Task: estimate the PBE result for an ultrathin sheet of ZnIn2S4 (-1.2% biaxial strain in its plane).
Answer: strain-induced change in total energy 3.471 meV atom⁻¹ and mean in-plane stress (σ_xx + σ_yy)/2 (negative in compression) -2.146 N/m

Task: estimate the r²SCAN result for Ni2PtCuAl2 (space group P-4m2) (at 5 GPa).
Answer: theoretical bandgap 0.00 eV

Q: What does PBE give for MgCu2ZrO4 (space group P-6m2)?
A: The V/N is 12.5 Å³ per atom.

Q: What does PBEsol give for Ni3Si5Sb (space group P3m1)?
A: The calculated density is 5.550 g cm⁻³, the average nearest-neighbor distance ⟨d_NN⟩ is 2.334 Å, the lattice constant a is 3.815 Å, the c lattice constant is 10.40 Å and the mean distance d_avg of the 10 nearest atoms from the Sb site is 2.897 Å.

Task: estimate the PBE result for SbBP2 (space group P3m1).
Answer: density of states within about 0.2 eV of the Fermi energy 0.345 states/eV per atom and mean Fermi velocity ⟨v_F⟩ 4.308 10⁵ m/s

Q: What does PBEsol give for Ti3VO8 (space group Cmmm) (+1.2% biaxial strain in the (001) plane)?
A: The total magnetic moment per atom is 0.08 μB per atom.

Q: What does PW91 give for TiNbCu4 (space group F-43m) (+1% biaxial strain in the (001) plane)?
A: The density of states within about 0.2 eV of the Fermi energy is 1.601 states/eV per atom.

Q: What does PBE give for NaAlTe2 (space group I4/mcm) (at 1 GPa) (remark: doubtful)?
A: The directional harmonic mean hole mass ⟨1/m_h*⟩⁻¹ is 0.663 mₑ.

Task: estimate the rSCAN result for Ga2AlBN4 (space group Pm).
Answer: V/N 9.8 Å³ per atom

Q: What does PBEsol give for HfVMn (space group Imma)?
A: The V/N is 14.6 Å³ per atom.

Q: What does PBEsol give for an ultrathin sheet of BiCl3?
A: The average nearest-neighbor distance ⟨d_NN⟩ is 2.720 Å, the vertical height h between the lowest and highest atoms is 3.109 Å, the lattice constant a is 6.998 Å and the mean distance d_avg of the 2 nearest atoms from the Cl site is 2.720 Å.

Task: estimate the PBEsol result for fluorite-type PtSn2 (space group Fm-3m).
Answer: elastic constant C44 23.46 GPa, Poisson's ratio ν_H in the Hill approximation 0.369, aggregate compressional wave velocity V_P 3.616 km/s, polycrystalline transverse sound velocity 1.647 km/s and θ_D from elastic constants 193.4 K

Q: What does r²SCAN give for ThOs2Si2 (space group I4/mmm) (-1.5% uniaxial strain along [001])?
A: The density of states within about 0.2 eV of the Fermi energy is 0.454 states/eV per atom, the strain-induced change in total energy is 2.793 meV atom⁻¹ and the longitudinal stress in uniaxial tension (+) or compression (−) is -3.679 GPa.

Task: estimate the HSE06@PBE result for HfPtS4 (space group P2/m) (+3% biaxial strain in the (100) plane, other dimensions held).
Answer: theoretical bandgap 1.40 eV

Q: What does PBE give for In3GaSb4 (space group P-43m)?
A: The V/N is 34.8 Å³ per atom.

Q: What does PBE give for SbTe (space group P6_3/mmc) (started as wurtzite) (remark: doubtful: it includes the strain energy of another functional's geometry)?
A: The relative energy vs. the P-3m1 polymorph is 309.7 meV atom⁻¹.